WC predicts that half-Heusler ScAuSn in F4̄3m (remark: doubtful: it includes the strain energy of another functional's geometry) has a relative total energy (P6̄2m phase taken as zero) of -133.7 meV per atom.